First-principles data

rhombohedral Ag3Pt (space group #166), (11-20)-oriented surface, 4.2 Å film by PBEsol → density of states within about 0.2 eV of the Fermi level 0.691 states/eV per atom
Ti5CrRh4 (space group P4/mmm) by HSE06 (remark: doubtful: it includes the strain energy of another functional's geometry) → formation energy -0.69 eV/atom